Calculated properties

With DFT (r2SCAN), we obtain for CaLaAl2O6 [Fm-3m] an electronic density of states near the Fermi level (within about 0.2 eV) of 0.481 states/eV per atom.
With DFT (PBE), we obtain for MnS [I-4m2] (+1% biaxial strain in the (001) plane) a lattice parameter along the a axis of 3.957 angstrom, a lattice parameter c of 5.315 angstrom, a mass per unit volume of 3.473 g/cm³, a mean nearest-neighbour (NN) spacing of 2.383 angstrom, a minimum first-shell distance around S of 2.383 angstrom and a distance from sulfur to the furthest atom in its first coordination sphere of 2.383 angstrom. Experiment gives unstrained MnS (Fm-3m) a density of 4 g/cm³.
Calculations on AlN [F-43m] (-2% biaxial strain in the (111) plane) with WC yield a m$_e$* of 0.36 mₑ.
With DFT (r2SCAN), we obtain for BaZrO$_2$Se [P4/mmm, tetragonal] (under 5 GPa) (remark: without LO-TO splitting) a top zone-centre optical mode of 360 cm⁻¹.